| formula | symmetry | system | functional | remark | result | experiment |
|---|---|---|---|---|---|---|
| chromium molybdenum iron silicide (CrMo2Fe6Si3) | Immm, No. 71 | - | HSE06 | - | calculated band gap Eg 0.0 eV | - |
| layered hexagonal MgMoN2 | - | uniaxial strain ε = -2% along [0001] | PET-OMat-S (machine-learned potential) | - | orientation-averaged phonon thermal conductivity at room temperature 57.61 W/mK; lattice thermal conductivity κ⊥ (normal to c) at room temperature 70.49 W/mK; κph ∥ c at room temperature 31.87 W/mK; orientation-averaged phonon thermal conductivity at room temperature for isotopically pure material 71.17 W/mK | - |
| B1 barium oxide | - | (001) biaxial strain, ε = -2.4% | r2SCAN | - | volume 21 Å^3/atom | - |
| lithium selenide | Fdd2, No. 43 | - | PBEsol+D3 | - | calculated Eg^dir 3.018 eV | - |
| FrMnBr2Cl | Cmcm, No. 63 | - | optB86b-vdW+U | not the ground state | max. atomic spin moment ms 4.585 μB | - |
| TaMoSSe3 | P3m1, No. 156 | - | r²SCAN+D3(BJ) | - | volume 21 Å^3/atom | - |
| barium calcium gold antimonide (BaCaAuSb) | F-43m, No. 216 | - | PBEsol | - | frequency of the lowest Γ-point optical mode (negative values denote imaginary frequencies) 44.04 cm-1; ne − no 0.000 | - |
| CdSbO2F | P21/m, No. 11 | (100) biaxial strain, ε = +0.5% | RS-DDH | - | calculated band gap Eg 3.9 eV | - |
| B7N6As | R3m, No. 160 | - | r2SCAN | - | heat of formation -0.9 eV atom⁻¹ | - |
| lonsdaleite silicon | - | +3% shear deformation between [1-100] and [0001] | PET-MAD-S 1.6 (machine-learned potential) | - | E_strain 2.590 meV atom⁻¹; stress in shear 1.394 GPa | - |
| B2 AuZn | Pm-3m, No. 221 | - | r2SCAN | - | heat of formation -0.2 eV atom⁻¹ | formation enthalpy = -46.1 kJ/mol (298 K) |
| B1 quicklime | - | +4.5% shear deformation between [110] and [001] | PET-OMAD-S (machine-learned potential) | - | E_strain 6.371 meV atom⁻¹; stress in shear 3.397 GPa | - |
| MgCd4ZnSe6 | P3m1 | - | PET-MAD-S 1.6 (machine-learned potential) | - | heat of formation -0.9 eV atom⁻¹ | - |
| ZrCoGe2Si2 | R3m | - | r²SCAN+rVV10 | - | heat of formation -0.3 eV atom⁻¹ | - |
| Sc4PSe3 | Pm-3m, No. 221 | (111) biaxial strain, ε = -2% | HSE06 | - | volume 19 Å^3/atom | - |
| KRb3Zn2Se4 | Cm | - | r²SCAN+D3(BJ) | doubtful | hole effective mass mh* harmonically averaged over directions 1.678 m0 | - |